First-principles data

Compound	Space group	System	Theory	Remark	Result
MoSTe	-	sheet	optB88-vdW	doubtful	conduction band minimum below the vacuum level 3.62 eV
GaInSSe	-	nanosheet, parallel-stacked bilayer with Se in the hollow position	PBE+D3(BJ)	-	adhesion energy between the two layers 0.291 J m⁻²
CdZnSeTe	Pmm2	-	DFT (PBEsol)	-	m_e* 0.07 m_0
Ga2Al2SiCO2	P3m1	1 + 1 superlattice	DFT (PBEsol)	-	E_form -0.61 eV atom⁻¹
ScLaO3	P6_3/mmc, #194	-	DFT (LDA)	-	m_e* 1.01 m_0
PtNiCo2Si4	Pmm2, #25	1:1 superlattice	PET-OMat-S (machine-learned potential)	-	bulk modulus B_0 187 GPa
BaSrMn2O6	P-3m1	2 + 2 superlattice	PBE+U	not the ground state	net spin moment 0.60 μB/atom
WC-type TaN	-	-	DFT (r2SCAN)	-	N(E) within ~0.4 eV of E_F 0.040 states/eV per atom
In6P5As	Cm, #8	-	MACE-MPA-0+D3(BJ) (machine-learned potential)	-	mean atomic volume 26.3 Å^3/atom
In4AlGaN6	Pm	1 + 1 superlattice	DFT (PBEsol)	-	mean atomic volume 13.9 Å^3/atom
InGaAl2N4	I-4	1 + 1 superlattice	GW (G₀W₀@PBE)	-	calculated band-gap energy 3.08 eV
Be4IBr6Cl	Pm, #6	2:2 superlattice	rev-vdW-DF2	-	mean atomic volume 26.7 Å^3/atom
MoGeSi	I4mm	-	DFT (PBE)	-	mean atomic volume 14.5 Å^3/atom
BiCd2Ba2AsF2	P4mm, #99	1:1 superlattice	DFT (PBEsol)	doubtful: it includes the strain energy of another functional's geometry	E_form -1.77 eV atom⁻¹
Bi2SSe2	-	nanosheet, parallel-stacked bilayer, Se on top of Bi	PBE+D3(BJ)	-	adhesion energy between the two layers 0.339 J m⁻²
Sc2PBi	R-3m, #166	-	DFT (PBE)	-	calculated band-gap energy 0.00 eV